Computed values

MgPb₃SeTe₃ [R3m] | vdW-DF-C09 | volume: 39 Å³/atom
ZrHfS₃Se [P3m1] | SCAN+rVV10 | formation energy: -1.7 eV/atom
yttrium rhodium cobalt phosphide (YRhCoP₂) [I4̄m2] | HSE06 (remark: not the ground state) | lowest optical phonon at the zone centre (negative if imaginary): 120.4 cm⁻¹
GeSi₄C₅ [I4̄m2] | r2SCAN | elastic constant C13: 130.0 GPa | elastic constant C33: 394.5 GPa | elastic constant C44: 246.4 GPa | Poisson's ratio (Hill average): 0.159 | Vickers hardness (empirical estimate): 29.27 GPa | longitudinal speed of sound in a polycrystal: 11.17 km/s
intermetallic WPt₃ [P6₃/mmc] | r2SCAN (remark: without LO-TO splitting) | highest zone-center phonon frequency: 193 cm-1
copper oxide (CuO) [P4₂/mmc] | r2SCAN+rVV10 | density of states within about 0.2 eV of the Fermi level: 0.552 states/eV per atom | mean Fermi velocity: 2.975 10⁵ m/s
Ga₅Al₃TeSe₇ [P3m1] | r2SCAN+D3(BJ) | hole mass (harmonic mean over directions): 0.280 m_e
rubidium potassium indium chloride (RbK₂InCl₄) [P2/m] | r2SCAN (remark: doubtful) | hole mass (harmonic mean over directions): 3.305 m_e
barium palladium copper antimonide (Ba₂PdCuSb₂) [P6̄m2] | PBEsol | lowest optical phonon at the zone centre (negative if imaginary): 57.05 cm⁻¹ | resistivity from phonons at 300 K (along c): 4654 μΩ cm | electrons' mean free path at 300 K: 13.38 nm
BeHg2Zn2Te5 [R3m] | HISS | mean electron effective mass: 0.10 m_e
Ta3Pt4Cu [Pmmm] | r2SCAN | volume: 16 Å³/atom
strontium gold antimonide (Sr₂AuSb) [P4/mmm] | r2SCAN | volume: 31 Å³/atom
intermetallic TiMo₇ [Cmmm] | PBEsol | volume: 15 Å³/atom
palladium silicide (PdSi) [P4/nmm] | r2SCAN | density of states within about 0.4 eV of the Fermi level: 0.245 states/eV per atom
Cu2AgZn [Pm] | r2SCAN (remark: doubtful) | mean Fermi velocity: 10.54 10⁵ m/s
intermetallic RhCuAl₆ [Fm3̄m] | PBEsol | lowest optical phonon at the zone centre (negative if imaginary): 76.40 cm⁻¹
hafnium vanadium nitride (Hf₃VN₄) [Pmmm] | r2SCAN+rVV10 | formation energy: -1.8 eV/atom
intermetallic ZrPd₂Au [I4/mmm], pressure: 20 GPa | r2SCAN | lattice constant a: 3.942 Å | lattice constant c: 7.865 Å | density: 13.61 g/cm³ | mean distance to the nearest neighbour: 2.784 Å | shortest distance from Pd to its first shell of neighbours: 2.784 Å | longest distance from Pd to its first shell of neighbours: 2.788 Å
intermetallic CoCuIn₃ [P3m1], biaxial ε_∥ = +2%, (112̄0) plane | SevenNet-0 (machine-learned potential) | volume: 19 Å³/atom
intermetallic ZrAl₂ [P6/mmm] | HSE06 | calculated band gap: 0.0 eV; vs experiment: ZrAl2 (P63/mmc): band gap = 0 eV (a metal, no gap)
magnesium iridium gallium germanide (Mg₃IrGa₃Ge₂) [P6̄2m] | PBEsol | lowest optical phonon at the zone centre (negative if imaginary): 90.03 cm⁻¹ | resistivity from phonons at 300 K (in the basal plane): 21.26 μΩ cm | resistivity from phonons at 300 K (along c): 15.71 μΩ cm | electron-phonon coupling constant λ: 0.506 | electrons' mean free path at 300 K: 7.399 nm
cesium rubidium calcium phosphide (CsRbCa₂P₂) [P4mm] | PET-OMat-S (machine-learned potential) (remark: without LO-TO splitting) | highest zone-center phonon frequency: 234 cm-1
intermetallic NbNi₄Ga [C2/m], +2% (010) biaxial strain, out-of-plane dimension fixed | HSE06 (remark: doubtful: it relaxed to a cell whose proportions differ from the given one's by over 8%) | density of states within about 0.2 eV of the Fermi level: 0.454 states/eV per atom | energy relative to the unstrained cell: 11.40 meV/atom | mean in-plane stress, positive in tension: 7.123 GPa
cadmium mercury zinc telluride (Cd₂HgZnTe₄) [Amm2] | PBEsol | formation energy: -0.3 eV/atom